First-principles data

formula & symmetry & method & remark & result \\
\hline
Ca1 Pb1 S2 & C2/m, no. 12 & PET-OMAD-S (machine-learned potential) & - & polycrystalline shear modulus in the Voigt-Reuss-Hill approximation 31.93 GPa; Hill-averaged Young's modulus 80.47 GPa; Voigt-Reuss-Hill Poisson ratio ν_VRH 0.260; aggregate compressional wave velocity VP 4.294 km s⁻¹; transverse elastic wave velocity in the polycrystal 2.446 km s⁻¹; elastic Debye temperature θD 279.8 K \\
Sn2 Tb1 Zn1 & P4/nmm, no. 129 & r2SCAN & - & magnetic moment 1.50 μB per atom \\
Ag2 Al1 Ga1 S4 & I4̄, no. 82 & PBEsol+D3(BJ) & - & formation energy -0.69 eV atom⁻¹ \\
silver indium telluride (AgInTe₂) & R3m, no. 160 & PBEsol & - & lowest zone-center optical phonon frequency (negative if imaginary) 25.45 cm^-1 \\
Cs1 Hf1 Li2 Rb1 Se4 & P2, no. 3 & HSE06 & without LO-TO splitting & highest phonon wavenumber at q = 0 (without LO–TO splitting) 387 cm^-1 \\
Al4 As2 In1 Sb3 & R3m, no. 160 & SevenNet-0 (machine-learned potential) & - & formation energy -0.25 eV atom⁻¹ \\
Ag1 As2 Au1 Ba2 & Amm2, no. 38 & HSEsol & - & mean atomic volume 26.7 Å³ per atom \\
Ca1 In1 Mg1 & I4/mmm, no. 139 & r2SCAN+SOC & - & mean atomic volume 28.0 Å³ per atom \\